DFT results

At the DFT-PBE level, Zr2Ta3Os3Ir2 (Immm) shows a density of 16.15 g/cm³, an energy above competing phases of -16 meV/atom, a cohesive energy of 8.21 eV/atom and a states at Fermi level of 0.43 per eV per atom.

According to r2SCAN+D4, monoclinic OH2I3Cl (No. 4) has a density of 3.73 g/cm³.

At the r2SCAN+rVV10 level, tetragonal magnesium selenide (MgSe) (No. 136) shows a density of 3.16 g/cm³, an energy above competing phases of 53 meV/atom and a cohesive energy of 3.68 eV/atom. Experiment gives MgSe (halite type, Fm-3m) a density of 4.27 g/cm³. Experiment gives MgSe (phase not stated) a cohesive energy of 662 kJ/mol (heats of formation).

At the DFT-r2SCAN level, orthorhombic lithium metasilicate (Li2SiO3) (No. 20) shows a density of 2.57 g/cm³ and a cohesive energy of 5.42 eV/atom. In experiments on Li2SiO3 (Cmc21), the density is 2.52 g/cm³.

At the DFT-r2SCAN level, HfBe2C2 (P-3m1) shows a density of 7.98 g/cm³, an energy above competing phases of 54 meV/atom, a cohesive energy of 6.39 eV/atom and a states at Fermi level of 0.05 per eV per atom.

At the DFT-r2SCAN level, tetragonal TcVO4 (No. 109) shows a density of 5.66 g/cm³, an energy above competing phases of 6 meV/atom and a cohesive energy of 5.86 eV/atom.

At the DFT-r2SCAN level, trigonal Al3BO6 (No. 157) shows a density of 3.37 g/cm³, an energy above competing phases of 202 meV/atom and a cohesive energy of 6.34 eV/atom.

According to DFT-r2SCAN, monoclinic BiNa3O4 (No. 13) has a density of 5.48 g/cm³, an energy above competing phases of -85 meV/atom and a cohesive energy of 3.64 eV/atom.